DFT results

## Pb4Sn3Te7 in R3m
DFT-r2SCAN results
ΔH_f: -0.40 eV atom⁻¹

## V12Sn2SiGe in Fm-3, #202
DFT-PBEsol results
ΔH_f: -0.27 eV atom⁻¹